Simulation summary

crystal, space group, system, functional, remark, result
HfZrO4, Pc, "vacancy of Zr, net spin 0 μB at charge -2 and 1 μB at charge -3, in a metastable form at charge -3", DD-r²SCAN, one charge is never the lowest (negative U), mass-weighted displacement ΔQ between the charge states (-2/-3) 5.57 amu^½ Å; largest displacement of an atom between the charge states (-2/-3) 1.06 Å
Ge, -, "substitutional copper atom, net spin 1 μB at charge -2 and 0 μB at charge -3", HSE06, -, mass-weighted displacement ΔQ between the charge states (-2/-3) 2.34 amu^½ Å; largest displacement of an atom between the charge states (-2/-3) 0.09 Å
monoclinic HfO2, "P2_1/c, monoclinic", "tellurium incorporated on the oxygen sublattice, on the O site with 4 Hf neighbours at a mean 2.20 Å, net spin 0 μB at charge +4 and 1 μB at charge +3", HSE06, it has rearranged away from the named sites; one charge is never the lowest (negative U); an unsure charge correction, mass-weighted displacement ΔQ between the charge states (+4/+3) 3.83 amu^½ Å; largest displacement of an atom between the charge states (+4/+3) 0.26 Å
zinc-blende Si0.5Ge0.5, -, "interstitial zinc, an ordered alloy, net spin 0 μB at charge +2 and 1 μB at charge +1", DD-r²SCAN, -, mass-weighted displacement ΔQ between the charge states (+2/+1) 0.44 amu^½ Å; largest displacement of an atom between the charge states (+2/+1) 0.01 Å
Si, -, "pair made of interstitial hydrogen and interstitial iron, net spin 2 μB at charge +1 and 3 μB at charge 0, in a metastable form at charge +1", HISS, -, mass-weighted displacement ΔQ between the charge states (+1/0) 1.44 amu^½ Å; largest displacement of an atom between the charge states (+1/0) 0.16 Å
monoclinic ZnGaInO4, "P2/m, monoclinic", "pair made of a vacant oxygen site and aluminum incorporated on the gallium sublattice, with its cations ordered, on the O site with 1 Ga + 3 In neighbours at a mean 2.15 Å, net spin 0 μB at charge +2 and 1 μB at charge +1", DD-r²SCAN, one charge is never the lowest (negative U); the pair isn't bound at some charges, mass-weighted displacement ΔQ between the charge states (+2/+1) 3.65 amu^½ Å; largest displacement of an atom between the charge states (+2/+1) 0.18 Å
β-Si3N4, P63/m, "C on N's site, on the N site with 3 Si neighbours at a mean 1.73 Å, net spin 1 μB at charge 0 and 0 μB at charge -1, in a metastable form at charge -1", r2SCAN, -, mass-weighted displacement ΔQ between the charge states (0/-1) 0.96 amu^½ Å; largest displacement of an atom between the charge states (0/-1) 0.10 Å
GaN, -, "rhenium incorporated on the gallium sublattice, net spin 1 μB at charge +3 and 2 μB at charge +2", HSE06, -, mass-weighted displacement ΔQ between the charge states (+3/+2) 1.27 amu^½ Å; largest displacement of an atom between the charge states (+3/+2) 0.07 Å
α-quartz SiO2, "P3_221, trigonal", "interstitial nitrogen, net spin 1 μB at charge -2 and 0 μB at charge -3, in a metastable form at charge -2", r2SCAN, one charge is never the lowest (negative U); an unsure charge correction, mass-weighted displacement ΔQ between the charge states (-2/-3) 8.46 amu^½ Å; largest displacement of an atom between the charge states (-2/-3) 0.70 Å
monoclinic ZrO2, P21/c, "Re on Zr's site, net spin 2 μB at charge -1 and 1 μB at charge -2, in a metastable form at charge -1", HSE06, one charge is never the lowest (negative U); the spin is unsure, mass-weighted displacement ΔQ between the charge states (-1/-2) 3.30 amu^½ Å; largest displacement of an atom between the charge states (-1/-2) 0.26 Å
α-Al2O3, "R-3c, rhombohedral", "ruthenium incorporated on the aluminum sublattice, net spin 1 μB at charge -2 and 2 μB at charge -3, in a metastable form at charge -2", HISS, one charge is never the lowest (negative U), mass-weighted displacement ΔQ between the charge states (-2/-3) 3.88 amu^½ Å; largest displacement of an atom between the charge states (-2/-3) 0.31 Å
4H-SiC, "P6_3mc, hexagonal", "carbon self-interstitial, net spin 1 μB at charge -1 and 0 μB at charge -2", HISS, -, mass-weighted displacement ΔQ between the charge states (-1/-2) 1.16 amu^½ Å; largest displacement of an atom between the charge states (-1/-2) 0.14 Å
beta-Ga2O3, -, "nitrogen incorporated on the oxygen sublattice, on the O site with 3 Ga neighbours at a mean 1.87 Å, net spin 1 μB at charge 0 and 0 μB at charge -1, in a metastable form at charge -1", HISS, -, mass-weighted displacement ΔQ between the charge states (0/-1) 2.02 amu^½ Å; largest displacement of an atom between the charge states (0/-1) 0.17 Å
interstitial H near the interface of Si3N4 on Si(001), -, "0.5 Å into the Si from interface 1, bonded to 1 N at charge +1, bonded to 1 Si at charge -1", HSE06, one site in one model; its depth differs with its charge; this method missed its lab check; includes rebonding, mass-weighted displacement ΔQ between the charge states (+1/-1) 4.7 amu^½ Å
AlN, -, "carbon incorporated on the nitrogen sublattice, net spin 2 μB at charge +1 and 1 μB at charge 0", DD-r²SCAN, -, mass-weighted displacement ΔQ between the charge states (+1/0) 1.39 amu^½ Å; largest displacement of an atom between the charge states (+1/0) 0.16 Å
oxygen interstitial close to the amorphous Al2O3/amorphous InGaZnO4 interface, -, "0.8 Å into the amorphous InGaZnO4 from interface 1, bonded to 1 O at charge +2, bonded to 1 Al + 1 Ga + 1 Zn at charge -2", HSE06, one site in one model; this method missed its lab check; includes rebonding, mass-weighted displacement ΔQ between the charge states (+2/+1) 9.1 amu^½ Å